Simulation summary

- MgCdPd3Si (No. 160), ε_[1-100] = -1.6%, uniaxial: DFT-PBEsol density of states within about 0.2 eV of the Fermi level 0.212 states/eV per atom, energy relative to the unstrained cell 2.144 meV/atom, uniaxial stress, positive in tension -2.699 GPa
- TiF (R-3m), +2% biaxial strain in the (0001) plane: HSE06+D3(BJ) energy relative to the unstrained cell 9.602 meV/atom, mean in-plane stress, positive in tension 6.030 GPa
- Pd3In (No. 221): PBEsol+SOC (remark: doubtful) mean Fermi velocity 3.481 10⁵ m/s
- I3F (Cmc21): HSE06+D3 calculated smallest direct gap 2.389 eV
- CuNbAl2 (No. 123): PET-OMat-S (machine-learned potential) shear modulus (Hill average) 84.05 GPa, Young's modulus (Hill average) 208.5 GPa, elastic constant C11 232.1 GPa, elastic constant C12 89.84 GPa, elastic constant C13 84.54 GPa, elastic constant C33 222.6 GPa
- ZrPt8 (No. 139): WC density of states within about 0.2 eV of the Fermi level 0.932 states/eV per atom
- KrCl2 (P42/mnm): evGW0@r2SCAN calculated smallest direct gap 8.078 eV
- RhPt2Sn (P4/mmm): optB88-vdW density of states within about 0.2 eV of the Fermi level 0.703 states/eV per atom, mean Fermi velocity 2.814 10⁵ m/s